{"formula": "Sc6In2N", "sg": "Fm-3m", "xc": "TM", "mean density of states in a window of roughly ±0.2 eV centred on E_F [states/eV per atom]": 1.012}
{"formula": "rock-salt AgF", "xc": "SCAN", "mean density of states in a window of roughly ±0.2 eV centred on E_F [states/eV per atom]": 0.530, "average Fermi velocity [10⁵ m/s]": 1.579}
{"formula": "Sc4NbP5", "sg": "Immm", "xc": "DFT-PBEsol", "mean density of states in a window of roughly ±0.2 eV centred on E_F [states/eV per atom]": 0.270}
{"formula": "Fe5WSi4", "sg": "P4/mmm", "xc": "HSE12s", "mean density of states in a window of roughly ±0.2 eV centred on E_F [states/eV per atom]": 0.174}
{"formula": "ReCoGe", "sg": "P-62m", "xc": "DFT-HSE06", "mean density of states in a window of roughly ±0.2 eV centred on E_F [states/eV per atom]": 0.270, "spin polarization P close to the Fermi level [%]": 32.86, "max. atomic spin moment m_s [μ_B]": 1.495}
{"formula": "Fe4CoGe2", "sg": "R-3m", "xc": "DFT-r2SCAN", "mean density of states in a window of roughly ±0.2 eV centred on E_F [states/eV per atom]": 0.564, "spin polarization P close to the Fermi level [%]": -19.68, "max. atomic spin moment m_s [μ_B]": 2.587}
{"formula": "CaSn2Bi2", "sg": "R-3m", "case": "-2% biaxial strain parallel to (10-10)", "xc": "DFT-r2SCAN", "mean density of states in a window of roughly ±0.2 eV centred on E_F [states/eV per atom]": 0.069, "strain energy [meV atom⁻¹]": 5.649, "mean biaxial stress (tension positive) [GPa]": -1.450}
{"formula": "Ti8Ge", "sg": "I4/mmm", "xc": "DFT-PBEsol", "mean density of states in a window of roughly ±0.2 eV centred on E_F [states/eV per atom]": 1.190}